WSSe (space group Pm), sheet, 1 layer by HISS → E_vac − E_CBM 3.71 eV
CoPS₃ (space group C2/m, no. 12), 2D sheet, 2 layers by DFT-LDA → E_vac − E_CBM 5.09 eV
CaAu₃Zn₃ (space group P6₃/m, no. 176), (0001)-oriented surface, 4.2 Å film by HSE12 (remark: doubtful) → E_vac − E_CBM 3.33 eV
ordered Cs₀.₅K₀.₅C (space group Pnma, no. 62), (010)-oriented surface, 8.8 Å film by SG4 → E_vac − E_CBM 0.75 eV
Zn₂SiO₄ (space group I4̄2m, no. 121), (100)-oriented surface, 11.8 Å film by HLE17 → E_vac − E_CBM 5.98 eV
ordered In₀.₆Al₀.₄Sb (space group R3m, no. 160), (112̄0)-oriented surface, 9.0 Å film by TASK → E_vac − E_CBM 3.42 eV
TiS (space group I4₁md, no. 109), (100)-oriented surface, 11.2 Å film by r2SCAN meta-GGA → E_vac − E_CBM 4.37 eV
LiCaSb (space group Pnma), (001) surface, 12.3 Å film by DFT-LDA → E_vac − E_CBM 2.09 eV
NbOBr₂, 2D sheet by HISS+SOC → E_vac − E_CBM 4.26 eV
ordered Mg₀.₂₅Cd₀.₇₅S₀.₂₅Te₀.₇₅ (space group R3m, no. 160), (112̄0)-oriented surface, 11.2 Å film by r2SCAN meta-GGA → E_vac − E_CBM 3.86 eV
Sr2V2O7 (space group C2/m), (110) surface, 5.9 Å film by HISS+SOC → E_vac − E_CBM 2.14 eV
Na2TlAs (space group P21/m), (010) surface, 9.1 Å film by GGA-PBEsol → E_vac − E_CBM 3.14 eV
RbHS (space group R3m), (11-20) surface, 10.3 Å film by GGA-PBEsol (remark: doubtful: this method may have relaxed the cell to another structure than the given one) → E_vac − E_CBM 1.54 eV
PbMn₂Cl₆ (space group P3̄1m, no. 162), (112̄0)-oriented surface, 6.4 Å film by GGA-PBEsol → E_vac − E_CBM 4.21 eV
NaPoSe₂ (space group I4₁/amd, no. 141), (110)-oriented surface, 8.4 Å film by r2SCAN meta-GGA → E_vac − E_CBM 4.05 eV
Ag₂SnSSe₂ (space group Cmc2₁, no. 36), (010)-oriented surface, 3.6 Å film by GGA-PBEsol → E_vac − E_CBM 4.33 eV
ordered In₀.₂Al₀.₈As₀.₂Sb₀.₈ (space group R3m, no. 160), (112̄0)-oriented surface, 4.3 Å film by HSE06 hybrid DFT → E_vac − E_CBM 3.50 eV
SrScAgSeTe₂ (space group Cmcm, no. 63), (110)-oriented surface, 8.1 Å film by vdW-DF3-opt2 → E_vac − E_CBM 3.83 eV
N₂S₃Cl₂, As-for-S substitution (site 3 of 3) in a sheet, 1 in 15 by DFT-LDA (remark: doubtful) → E_vac − E_CBM 4.83 eV
InGa3Al2P6 (space group C2), (100) surface, 11.7 Å film by PBEsol+D3(BJ) → E_vac − E_CBM 4.26 eV
ordered Cs₀.₅Rb₀.₅YSe₂ (space group P6̄m2, no. 187), (112̄0)-oriented surface, 8.4 Å film by HSE06 hybrid DFT → E_vac − E_CBM 1.76 eV
CdHgZnSe₃ (space group Cm, no. 8), (010)-oriented surface, 8.4 Å film by HISS → E_vac − E_CBM 4.08 eV
Rb₂TlBr₃ (space group Immm, no. 71), (001)-oriented surface, 21.5 Å film by DFT-LDA → E_vac − E_CBM 1.76 eV
ordered In₀.₂₅Al₀.₇₅P₀.₂₅As₀.₇₅ (space group P3m1, no. 156), (112̄0)-oriented surface, 6.1 Å film by r2SCAN+D3(BJ) → E_vac − E_CBM 4.36 eV
Na₂TlPO₄ (space group I4̄2m, no. 121), (100)-oriented surface, 14.1 Å film by HSE06 hybrid DFT → E_vac − E_CBM 2.97 eV
Sn3TeSe8, sheet by r2SCAN meta-GGA → E_vac − E_CBM 5.19 eV
BeZn₂STe₂ (space group P6₃mc, no. 186), (101̄0)-oriented surface, 3.5 Å film by SOGGA → E_vac − E_CBM 3.08 eV
ordered Cd₀.₂₅Zn₀.₇₅S₀.₅Te₀.₅ (space group P3m1, no. 156), (112̄0)-oriented surface, 8.3 Å film by GGA-PBEsol → E_vac − E_CBM 3.77 eV
MgBeZnTe3 (space group P3m1), (11-20) surface, 10.6 Å film by HISS+SOC → E_vac − E_CBM 3.17 eV
CaYCuTe₃ (space group P2₁/m, no. 11), (010)-oriented surface, 4.2 Å film by GGA-PBEsol → E_vac − E_CBM 3.51 eV
Ga₂SiSe (space group I4̄2d, no. 122), (110)-oriented surface, 8.0 Å film by HISS → E_vac − E_CBM 3.90 eV
Ga3Al2As5 (space group I-4m2), (100) surface, 6.0 Å film by r2SCAN meta-GGA → E_vac − E_CBM 4.85 eV